Simulation summary

Within r²SCAN+rVV10, the band of the bend of OH bonded to Si (mixed with the Si-O stretch of OH bonded to Si; motion of the slab's own bonds; one mode per cell) at the reacting site before the step O-H* + RuCp2 → O-Ru(C5H5)* + CpH on α-cristobalite SiO₂(101) surface with 4.9 single silanol groups per nm² (A_cell = 1.6 nm²) (remark: such values missed their lab check in r2SCAN+rVV10) is found to have a harmonic wavenumber of 983 cm-1.
Within r²SCAN+rVV10, the band of the antisymmetric Si-C stretch of CH3 bonded to Si (mixed with the Al-O stretch of OH bonded to two Al; rock of CH3 bonded to Si; 2 modes per cell) at the reacting site before the step O-SiMe3* + AlMe3 → O-AlMe2* + SiMe4 (earlier: SiMe3(NMe2) binds at O-H and loses NMe2 as HNMe2) on OH-terminated α-Al₂O₃(0001) with 15.3 bridging OH nm⁻² (A_cell = 1.4 nm²) (remark: such values missed their lab check in r2SCAN+rVV10) is found to have a harmonic wavenumber (intensity-weighted mean) of 665 cm-1.
Within rev-vdW-DF2, the band of the antisymmetric C-H stretch of CH3 bonded to N (the higher in wavenumber of 2 such; 6 modes per cell) at the reacting site after the step Hf(NEtMe)4 → Hf(NEtMe)3* + NEtMe* on p(2×2) asymmetric-dimer phase of bare Ge(100) (A_cell = 1.3 nm²) (remark: the product may have lower forms) is found to have a harmonic wavenumber (intensity-weighted mean) of 2963 cm-1.
Ag on Zn's site next to S on O's site in wurtzite ZnO in P63mc (charge 0, nearly C3v symmetry, local vibrational mode: the 2nd highest of 3, in a phonon gap) was studied in r2SCAN (remark: its lab check passed, but had no case like this), where its harmonic wavenumber equals 342 cm-1 and its harmonic wavenumber (³⁴S in place of ³²S at the defect's S) equals 335 cm-1.
Within PBEsol, the band of the antisymmetric Ru-O stretch of O bonded to In and three Ru (2 modes per cell) at the reacting site after the step InMe3 → InMe2* + Me* on Ru(0001), with a quarter layer of O in hcp hollows (2×2) (1.0 nm² cell) (remark: such values missed their lab check in r2SCAN+rVV10; another conformer than in r2SCAN+rVV10; the product may have lower forms) is found to have a harmonic wavenumber (intensity-weighted mean) of 375 cm-1.
Within rev-vdW-DF2, the band of the S-H stretch of weakly hydrogen-bonded SH bonded to Si and Zn (one mode per cell) at the reacting site after the step S-H* + SiMe3(NMe2) → S-SiMe3* + HNMe2 on sphalerite-type ZnS(110) with a 2:1 mix of molecular and dissociated (SH + H) H₂S, totaling one molecule per surface Zn (A_cell = 1.2 nm²) (remark: the product may have lower forms) is found to have a harmonic wavenumber of 2477 cm-1.
Within HSE06 at r²SCAN's lattice, Ca on Y's site next to Si on Y's site in cubic Y2O3 in Ia-3 (charge 0, C1 symmetry, local vibrational mode: the 2nd highest of 4, mainly a stretch of O-Si) (remark: its lab check passed, but had no case like this) is found to have a harmonic wavenumber of 776 cm-1.
The band of the symmetric Si-C stretch of CH3 bonded to Mo and Si (one mode per cell) at the reacting site before the step Cl* + SiMe3* → SiMe3Cl (earlier: SiMe3Cl dissociates at its bond to Cl) on bare Mo(110) (1.1 nm² cell) was studied in PBEsol (remark: such values missed their lab check in r2SCAN+rVV10), where its harmonic wavenumber equals 585 cm-1.
C on O's site next to interstitial H in HfO2 in Pca21 (charge +3, at a 3-fold site of O, C1 symmetry, local vibrational mode: the 2nd highest of 5, a bend or wag of H across its bond to C) was studied in PBEsol at r²SCAN's lattice, where its harmonic wavenumber equals 1289 cm-1.
A Be substitutional on In paired with a vacancy on the P sublattice (BeIn–VP) in zinc-blende InP in F4̄3m, #216 (charge 0, Cs symmetry, local vibrational mode: the 8th highest of 9, in a phonon gap) was studied in r2SCAN (remark: its lab check passed, but had no case like this), where its harmonic wavenumber equals 230 cm-1.
The band of the rock of CH3 bonded to Si (the highest in wavenumber of 3 such; 3 modes per cell) at the reacting site after the step SiMe3Cl → SiMe3* + Cl* on bare TiN(100) (1.2 nm² cell) was studied in PBEsol (remark: such values missed their lab check in r2SCAN+rVV10; the product may have lower forms), where its harmonic wavenumber (intensity-weighted mean) equals 817 cm-1.
Within r²SCAN+rVV10, the band of the antisymmetric Si-Cl stretch of Cl bonded to Si (3 modes per cell) at the reacting site before the step O-H* + O-Si(SiCl3)Cl2* → (O)2Si(SiCl3)Cl* + HCl (earlier: Si2Cl6 binds at O-H and loses Cl as HCl; SiCl3 = trichlorosilyl) on a-InGaZnO₄ terminated by OH at an areal density of 6.9 nm⁻² (A_cell = 1.2 nm²) (remark: such values missed their lab check in r2SCAN+rVV10; one small patch, and a learned potential made the glass) is found to have a harmonic wavenumber (intensity-weighted mean) of 568 cm-1 and a harmonic wavenumber with D in place of H of 566 cm-1.
Within r2SCAN, a N substitutional on O paired with a Zr substitutional on La (NO–ZrLa) in hexagonal La₂O₃ in P3̄m1, #164 (charge 0, at a 4-fold site of O, C3v symmetry, local vibrational mode: the 2nd highest of 2, mostly of atoms other than the defect's N) (remark: its lab check passed, but had no case like this; may lie within the host's longitudinal optical band) is found to have a harmonic wavenumber of 564 cm-1 and a harmonic wavenumber (¹⁵N in place of ¹⁴N at the defect's N) of 562 cm-1.
Within PBEsol, the band of the bend of CH bonded to two C and Cu (mixed with the bend of CH bonded to two C; the 2nd highest in wavenumber of 8 such; one mode per cell) at the reacting site after the step RuCp2 → Ru(C5H5)* + C5H5* on clean Cu(111) (A_cell = 0.9 nm²) (remark: such values missed their lab check in r2SCAN+rVV10; the product may have lower forms) is found to have a harmonic wavenumber of 1201 cm-1.
Within HSE06 at r²SCAN's lattice, a C substitutional on O paired with a Ta substitutional on Hf (CO–TaHf) in HfZrO₄ in Pc, #7 (polar orthorhombic phase, Hf and Zr in alternate (001) planes, charge -3, at a 4-fold site of O, C1 symmetry, local vibrational mode: the only one) (remark: its lab check passed, but had no case like this) is found to have a harmonic wavenumber of 866 cm-1.
Within HSE06 at r²SCAN's lattice, a B substitutional on Al paired with a Ca substitutional on Al (BAl–CaAl) in wurtzite AlN (charge +1, C1 symmetry, local vibrational mode: the highest of 2, mainly a stretch of N-B) is found to have a harmonic wavenumber of 1156 cm-1.
Within r2SCAN, a Cd substitutional on Ga paired with Be at an interstitial site (Cd_Ga–Beᵢ) in wurtzite GaN (charge +1, C1 but nearly Cs symmetry, local vibrational mode: the 6th highest of 7, in a phonon gap) (remark: its lab check passed, but had no case like this) is found to have a harmonic wavenumber of 473 cm-1.
The band of the N-H stretch of hydrogen-bonded NH2 bonded to Hf and Si (the lower in wavenumber of 2 such; one mode per cell) at the reacting site after the step N-HfCl3* + NH3 → N-HfCl2(NH2)* + HCl (earlier: HfCl4 binds at N-H and loses Cl as HCl) on β-Si₃N₄(0001) with surface densities of 6.0 nm⁻² for NH₂ and 6.0 nm⁻² for NH (A_cell = 1.5 nm²) was studied in r²SCAN+rVV10 (remark: such values missed their lab check in r2SCAN+rVV10; the product may have lower forms), where its harmonic wavenumber equals 3194 cm-1 and its harmonic wavenumber with D in place of H equals 2321 cm-1.
Within HSE06 at r²SCAN's lattice, Si on As's site next to interstitial Li in zinc-blende GaAs in F-43m (charge 0, C3v symmetry, local vibrational mode: the 2nd highest of 4, shared by the defect's Si and Li, 2-fold degenerate) is found to have a harmonic wavenumber (64-site cell, one k-point) of 370 cm-1.
A N substitutional on O paired with a vacancy on the In sublattice (NO–VIn) in bixbyite In₂O₃ in Ia3̄, #206 (charge 0, C1 symmetry, local vibrational mode: the 2nd highest of 2, in a phonon gap) was studied in r2SCAN (remark: its lab check passed, but had no case like this; may lie within the host's longitudinal optical band), where its harmonic wavenumber equals 268 cm-1.
Within r²SCAN+rVV10, the band of the skeletal bend at C bonded to three C and Ru (mixed with the rock of CH3 bonded to C; the highest in wavenumber of 3 such; one mode per cell) at the reacting site after the step Ru(dmbd)(CO)3 → Ru(dmbd)(CO)2* + CO* (dmbd = 2,3-dimethylbutadiene) on clean W(110) (A_cell = 1.1 nm²) (remark: such values missed their lab check in r2SCAN+rVV10; the product may have lower forms) is found to have a harmonic wavenumber of 592 cm-1 and a harmonic wavenumber with D in place of H of 506 cm-1.
The band of the Si-H stretch of SiH bonded to three Si (4 modes per cell) at the reacting site before the step Si-H* + Mo(NtBu)2(NMe2)2 → Si-Mo(NtBu)2(NMe2)* + HNMe2 on (2×1)-reconstructed Si(100) surface with each dimer atom capped by a single H (A_cell = 1.2 nm²) was studied in rev-vdW-DF2, where its harmonic wavenumber (intensity-weighted mean) equals 2082 cm-1.